First-principles data

With DFT-HSE06, we obtain for ZrNi2Al in P63/mmc an electronic density of states near the Fermi level (within about 0.2 eV) of 0.541 states/eV per atom.
With DFT-HSE06, we obtain for Y<sub>2</sub>RhGe in Amm2, no. 38 an electronic density of states near the Fermi level (within about 0.2 eV) of 0.560 states/eV per atom, a mean carrier speed at the Fermi energy of 4.011 10⁵ m/s, a shear modulus (VRH average) of 29.96 GPa, a VRH-averaged elastic modulus E of 80.85 GPa, a Poisson's ratio (Hill) of 0.349 and a polycrystalline longitudinal elastic wave velocity v<sub>l</sub> of 4.418 km/s.
With MS-B86bl, we obtain for YSc<sub>2</sub>InN in P4/mmm, no. 123 (+1.5% uniaxial deformation along [110], cell otherwise fixed) an electronic density of states near the Fermi level (within about 0.2 eV) of 0.491 states/eV per atom, a strain energy of 2.313 meV atom⁻¹ and a uniaxial tensile stress (negative in compression) of 3.115 GPa.
Calculations on ScTiCu<sub>4</sub>ZnAl in P4/mmm, no. 123 with DFT-HSE06 yield an electronic density of states near the Fermi level (within about 0.2 eV) of 0.266 states/eV per atom.
With DFT-r2SCAN, we obtain for TiNbO<sub>4</sub> in I-4m2, no. 119 (uniaxial strain ∥ [001]: +1%) an electronic density of states near the Fermi level (within about 0.2 eV) of 0.417 states/eV per atom, a spin polarization ratio near the Fermi energy of 76.53 %, a largest single-site spin moment (m<sub>max</sub>) of 0.440 Bohr magnetons, a strain energy of 0.483 meV atom⁻¹ and a uniaxial tensile stress (negative in compression) of 1.124 GPa.
Calculations on PdAl<sub>2</sub> in Fm-3m, no. 225 with rSCAN yield an electronic density of states near the Fermi level (within about 0.2 eV) of 0.371 states/eV per atom and a mean carrier speed at the Fermi energy of 10.98 10⁵ m/s.
With MS-PBEl, we obtain for 211 MAX phase Ta<sub>2</sub>AlC ((11-20)-plane biaxial strain: -3%, cell clamped out of plane) an electronic density of states near the Fermi level (within about 0.2 eV) of 0.299 states/eV per atom, a strain energy of 41.61 meV atom⁻¹ and a mean in-plane stress σ<sub>∥</sub> (positive = tensile) of -16.40 GPa.
With HISS, we obtain for Nb5Fe in Cmmm an electronic density of states near the Fermi level (within about 0.2 eV) of 0.571 states/eV per atom.
Calculations on HfPt7 in Fm-3m with HSE12+SOC yield an electronic density of states near the Fermi level (within about 0.2 eV) of 0.613 states/eV per atom.
With WC, we obtain for ordered Sn<sub>0.25</sub>Si<sub>0.25</sub>Ge<sub>0.5</sub> in P3m1, no. 156 (P = 6 GPa) an electronic density of states near the Fermi level (within about 0.2 eV) of 0.117 states/eV per atom.
With DFT (LDA), we obtain for WTiC<sub>2</sub> in Amm2, no. 38 an electronic density of states near the Fermi level (within about 0.2 eV) of 0.512 states/eV per atom.
Calculations on Sc<sub>3</sub>IrGa<sub>5</sub> in P-62m, no. 189 with r²SCAN+SOC yield an electronic density of states near the Fermi level (within about 0.2 eV) of 0.310 states/eV per atom.
With AM05, we obtain for GaAsSiO in P4/nmm, no. 129 (in the CrAsSiO lattice) (remark: doubtful) an electronic density of states near the Fermi level (within about 0.2 eV) of 0.467 states/eV per atom.
Calculations on TiIr<sub>4</sub>Al<sub>3</sub> in I4/mmm, no. 139 with DFT-r2SCAN yield an electronic density of states near the Fermi level (within about 0.2 eV) of 0.294 states/eV per atom, a shear modulus (VRH average) of 119.9 GPa, a VRH-averaged elastic modulus E of 310.0 GPa, a C<sub>11</sub> of 392.5 GPa, a C<sub>12</sub> of 172.4 GPa and a C<sub>13</sub> of 196.2 GPa.
With DFT-PBEsol, we obtain for VTi<sub>3</sub> in Fm-3m, no. 225 (remark: doubtful) an electronic density of states near the Fermi level (within about 0.2 eV) of 1.821 states/eV per atom, a mean carrier speed at the Fermi energy of 2.603 10⁵ m/s, a spin polarization ratio near the Fermi energy of -13.90 % and a largest single-site spin moment (m<sub>max</sub>) of 1.190 Bohr magnetons.
Calculations on LaYRu<sub>2</sub>Co<sub>2</sub>B<sub>4</sub> in C222, no. 21 (+1.5% uniaxial deformation along [100], cell otherwise fixed) with DFT-r2SCAN yield an electronic density of states near the Fermi level (within about 0.2 eV) of 0.235 states/eV per atom, a strain energy of 3.138 meV atom⁻¹ and a uniaxial tensile stress (negative in compression) of 4.824 GPa.
Calculations on ordered Hf<sub>0.5</sub>Ti<sub>0.5</sub>Sn in P4/mmm, no. 123 with optB88-vdW yield an electronic density of states near the Fermi level (within about 0.2 eV) of 0.544 states/eV per atom and a mean carrier speed at the Fermi energy of 4.345 10⁵ m/s.
With DFT (LDA), we obtain for Sc<sub>3</sub>GaO in Pmmm, no. 47 an electronic density of states near the Fermi level (within about 0.2 eV) of 0.558 states/eV per atom.
With DFT-HSE06, we obtain for Hf2PtPd in Cmmm an electronic density of states near the Fermi level (within about 0.2 eV) of 0.640 states/eV per atom and a mean carrier speed at the Fermi energy of 6.598 10⁵ m/s.
Calculations on ScTa<sub>3</sub>Zr<sub>2</sub> in P-62m, no. 189 with r²SCAN+SOC yield an electronic density of states near the Fermi level (within about 0.2 eV) of 1.236 states/eV per atom.
With rVV10, we obtain for NbBSe in R-3m, no. 166 an electronic density of states near the Fermi level (within about 0.2 eV) of 0.247 states/eV per atom.
With DFT-PBEsol, we obtain for LaPd<sub>2</sub> in Fd-3m, no. 227 an electronic density of states near the Fermi level (within about 0.2 eV) of 0.487 states/eV per atom.
With DFT-HSE06, we obtain for Ta<sub>2</sub>Ti<sub>2</sub>C<sub>3</sub> in R3m, no. 160 an electronic density of states near the Fermi level (within about 0.2 eV) of 0.258 states/eV per atom.
With DFT-r2SCAN, we obtain for Au2TiAl in P4/mmm an electronic density of states near the Fermi level (within about 0.2 eV) of 0.472 states/eV per atom, a spin polarization ratio near the Fermi energy of 17.96 %, a largest single-site spin moment (m<sub>max</sub>) of 0.957 Bohr magnetons, a free-carrier plasma energy averaged over all directions of 5.900 eV, an in-plane Drude plasma frequency of 6.295 eV and a ħω_p,c of 5.017 eV.
Calculations on ScSi<sub>2</sub> in Cmcm, no. 63 with DFT-r2SCAN yield an electronic density of states near the Fermi level (within about 0.2 eV) of 0.351 states/eV per atom.
Calculations on Ru<sub>2</sub>NiAl<sub>3</sub> in P-3m1, no. 164 with optB88-vdW yield an electronic density of states near the Fermi level (within about 0.2 eV) of 0.240 states/eV per atom.
Calculations on Ga<sub>2</sub>AlPBi<sub>2</sub> in Imm2, no. 44 with OFR2 yield an electronic density of states near the Fermi level (within about 0.2 eV) of 0.041 states/eV per atom.
With GAM, we obtain for Ga<sub>3</sub>PSb<sub>2</sub> in P3m1, no. 156 (in the Ga<sub>3</sub>PAs<sub>2</sub> lattice) an electronic density of states near the Fermi level (within about 0.2 eV) of 0.034 states/eV per atom.
Calculations on PbGe<sub>2</sub>Si<sub>5</sub> in P3m1, no. 156 with DFT-HSE06 yield an electronic density of states near the Fermi level (within about 0.2 eV) of 0.142 states/eV per atom, a shear modulus (VRH average) of 43.18 GPa, a VRH-averaged elastic modulus E of 108.9 GPa, a C<sub>11</sub> of 136.2 GPa, a C<sub>12</sub> of 54.59 GPa and a C<sub>13</sub> of 35.13 GPa.
Calculations on Zr2VAlN2 in Imm2 (on the lattice of Ti2VAlN2) with DFT-r2SCAN (remark: doubtful: the average over energy may be far from the value at the Fermi level itself, and can even change the other way) yield an electronic density of states near the Fermi level (within about 0.2 eV) of 0.560 states/eV per atom.
Calculations on CaScPt<sub>2</sub>Zn in I-4m2, no. 119 with DFT-HSE06 yield an electronic density of states near the Fermi level (within about 0.2 eV) of 0.402 states/eV per atom.
Calculations on Ti<sub>2</sub>PdAg in P4/mmm, no. 123 with r²SCAN+SOC (remark: doubtful) yield an electronic density of states near the Fermi level (within about 0.2 eV) of 1.192 states/eV per atom.